Computed values

monoclinic ordered ScPtGa1.5Al0.5 (space group Cm, #8), (010) surface plane, film thickness 8.4 Å / optB88-vdW / electron work function 4.6 eV